Computed values

compound, symmetry, method, E_f [eV atom⁻¹]
CsInBiH, "P3m1, No. 156", DFT-PBEsol, -0.26